Crystal & Symmetry & System & Theory & IP [eV] \\
\hline
In2Al2P3As & P3m1 & (11-20) surface, 8.1 Å film & HSE06 & 5.97 \\
rhombohedral Cd$_{2}$HgZn$_{2}$Se$_{5}$ & R3m, rhombohedral & (11-20) surface plane, 4.2-Å-thick slab & LDA & 5.84 \\
SnZrO3 & R-3 & sheet, 3 layers & r²SCAN & 5.13 \\
InPO4 & I-4 & (100) surface, 7.8 Å film & r²SCAN & 8.63 \\
perovskite calcium metaplumbate & - & (001) surface plane, 8.5-Å-thick slab & r2SCAN+rVV10 & 6.31 \\
orthorhombic gallium sesquisulfide & Cmc2$_{1}$, orthorhombic & 2D sheet, 1 ML & HSE06+D3 & 7.27 \\
rhombohedral CaHgBr$_{2}$ & R-3m, rhombohedral & (11-20) surface plane, 10.4-Å-thick slab & r²SCAN & 5.25 \\
monoclinic InGaAsSb & Cm, monoclinic & (010) surface plane, 8.6-Å-thick slab & sX-LDA & 5.23 \\